Crystal & System & Method & Remark & Minimum Si-Ru distance between adsorbate Si and surface Ru [Å] \\
\hline
SiF$_2$ adsorbed on Ru(0001) bearing a monolayer H overlayer in fcc hollows & adsorbed without dissociation, 0.99/nm² & rev-vdW-DF2 & a bond of the surface opens & 2.32 \\